{"compound": "BaPbScTiO6", "space_group": "F-43m", "method": "PBEsol+U", "calculated band-gap energy [eV]": 0.00}
{"compound": "Ba3SiS4O", "space_group": "R3m", "system": "at 1 GPa", "method": "DD-PBE0", "calculated band-gap energy [eV]": 4.50}
{"compound": "CaMgSn2O6", "space_group": "Pmn21, no. 31", "method": "HSE06", "calculated band-gap energy [eV]": 4.01}
{"compound": "WOBr2I2", "space_group": "P-1, no. 2", "system": "P-1 site ordering, fraction of unlike pairs = 57%", "method": "LDA", "calculated band-gap energy [eV]": 0.28}
{"compound": "Au4Ag2Li3", "space_group": "C2/m", "system": "on the lattice of Au4Cu2Li3", "method": "PBEsol", "calculated band-gap energy [eV]": 0.00}
{"compound": "Ga2Al4P5As", "space_group": "Cm, no. 8", "method": "HSE06@PBE", "calculated band-gap energy [eV]": 2.15}
{"compound": "TaNb5P6", "space_group": "Amm2", "method": "optB88-vdW", "calculated band-gap energy [eV]": 0.00}
{"compound": "Ti3SbO2", "space_group": "P-3m1", "system": "at 9 GPa", "method": "HSE06", "calculated band-gap energy [eV]": 0.00}
{"compound": "Ru3Ir2PdNi6", "space_group": "Pmm2", "method": "HSE06", "calculated band-gap energy [eV]": 0.00}
{"compound": "P4SeO7", "space_group": "P-1, no. 2", "method": "HSE06+D3(BJ)", "calculated band-gap energy [eV]": 4.49}
{"compound": "KCuSe", "space_group": "P63/mmc, no. 194", "method": "TASK", "calculated band-gap energy [eV]": 1.49}
{"compound": "Fe4C3O", "space_group": "R-3m", "method": "PBEsol+DMFT", "calculated band-gap energy [eV]": 0.00}
{"compound": "Co2Cu4AgTi", "space_group": "Pmm2, no. 25", "method": "PBEsol", "calculated band-gap energy [eV]": 0.00}
{"compound": "AuTaBr6", "space_group": "R-3", "system": "at 2 GPa", "method": "HSE06", "calculated band-gap energy [eV]": 1.62}
{"compound": "Be2Cd3SSe4", "space_group": "I-4m2, no. 119", "system": "biaxial ε∥ = -3%, (001) plane", "method": "GW (G0W0@PBEsol)", "calculated band-gap energy [eV]": 1.65}
{"compound": "V2CrIr9", "space_group": "P4/mmm, no. 123", "method": "HSE12", "calculated band-gap energy [eV]": 0.00}